Computed values

HSE06 hybrid DFT predicts that orthorhombic yttrium indium oxide(100) surface (8.7 Å thick film) has a surface energy of 1.31 J/m2.
r2SCAN meta-GGA gives a neutral O vacancy (site 3 of 6) in K2Cu3Se4O12 (#2) (42-atom supercell) a mean outward shift of the defect site's first shell of neighbours of -0.024 Å and a largest shift of a host atom of 0.417 Å.
DFT-LDA predicts that an In atom occupying a Si lattice site in CsCl-type ruthenium monosilicide (#221) (substituted fraction x = 1/16) has a density of states within about 0.4 eV of the Fermi level of 0.160 states/eV per atom.
DFT (PBEsol) predicts that an As atom occupying an O lattice site (site 2 of 3) in Y4S3O4 (#38) (substituted fraction x = 1/12) (remark: doubtful) has a substitution energy of 8.31 eV.
SCAN+rVV10 predicts that AgCuF6 (#148) (remark: doubtful: the run may have ended in a false, metastable or unconverged electronic or spin state) has a calculated gap between filled and empty levels of 0.000 eV.
r2SCAN meta-GGA gives a neutral Al vacancy (next to 10 Al and 1 Ru) in RuNiAl12 (Amm2) (42-atom cell, from the pure elements) a formation energy of -0.02 eV.
r2SCAN meta-GGA gives ordered Cs0.5Rb0.5LaO2(11-20) surface (#187) (9.3 Å thick film) a calculated band gap of 2.10 eV.
r²SCAN+D4 gives a Te atom occupying a Se lattice site in Mg6S5Se (#12) (substituted fraction x = 1/6) a calculated widest gap near the Fermi level of 2.994 eV and a calculated gap between filled and empty levels of 2.994 eV.
DFT (PBEsol) gives the (001) surface of Ag3Al (C2/c) (7.0 Å film) a work function of 4.71 eV.
r2SCAN meta-GGA predicts that Rh2AgZn3(101) surface (#123) (11.5 Å thick film) has a mean distance to the nearest neighbour of 2.544 Å, a distance between the film's outermost nuclei of 10.24 Å and a shortest distance between two atoms of 2.467 Å.
r²SCAN+rVV10 gives Ta2AlO6(100) surface (#136) (4.6 Å thick film) a work function of 3.91 eV.
HSE06 hybrid DFT gives In3Al2N3P2(010) surface (#8) (5.4 Å thick film) an ionization energy of 5.49 eV.
r2SCAN meta-GGA gives a neutral Ag vacancy in Ag2CrGaO4 (C2/m) (32-atom cell) (remark: doubtful) a net spin moment of the cell of 0.338 μB and a largest spin moment on one atom of 2.495 μB.
HSE06 hybrid DFT gives ScZr2Fe (#62) (remark: doubtful: it includes the strain energy of another functional's geometry) a formation energy of 0.26 eV/atom.
HSE06+D3(BJ) gives a neutral Se antisite on the Sn site in HfSn2Se6 (#164) (36-atom supercell) a calculated widest gap near the Fermi level of 1.208 eV and a calculated gap between filled and empty levels of 1.208 eV.
HSE06 hybrid DFT predicts that the (11-20) surface of Sr2Ag2PBi (P3m1) (6.9 Å film) has a calculated band gap of 1.51 eV.
rev-vdW-DF2 predicts that a 2D form of TiSnS3Se (#6) (2-layer-thick film) (remark: doubtful) has an electron affinity of 6.00 eV.
r2SCAN meta-GGA predicts that Y2Sc4Al3InN10 (C2/m) has a density of 5.088 g/cm³, a mean distance to the nearest neighbour of 2.159 Å, a lattice constant a of 5.445 Å, a lattice constant b of 15.95 Å, a lattice constant c of 5.494 Å and a β of the conventional cell of 108.5 °.
LAK predicts that an Au atom occupying a Cd lattice site (site 1 of 3) in ordered Mg0.25Cd0.75S (#156) (substituted fraction x = 1/12) (remark: doubtful: the moment doesn't fit the electron count, so bands are partly filled on this k-mesh) has a net spin moment of the cell of 0.778 μB and a largest spin moment on one atom of 0.240 μB.
HSE06 hybrid DFT gives a neutral Br interstitial in Tl2InBiBr6 (#146) (30-atom supercell) (remark: doubtful: a missing or small moment may come from starting with too little spin, or none) a calculated widest gap near the Fermi level of 1.341 eV and a calculated gap between filled and empty levels of 0.000 eV.
r2SCAN meta-GGA predicts that BaIr2B2 (#139) has a volume of 17.8 Å³/atom.
DFT (PBEsol) gives ordered Ta0.25Nb0.75Ni (#107) a longitudinal speed of sound in a polycrystal of 5.432 km/s, a transverse speed of sound in a polycrystal of 2.517 km/s and an elastic Debye temperature of 349.2 K.
DFT (PBEsol) gives a neutral Ni antisite on the Ti site in TiNiSi4 (#12) (36-atom supercell) a density of states within about 0.4 eV of the Fermi level of 0.376 states/eV per atom.
r²SCAN+rVV10 gives ordered Hf0.75Ti0.25TaCr (#10) a density of states within about 0.4 eV of the Fermi level of 0.944 states/eV per atom.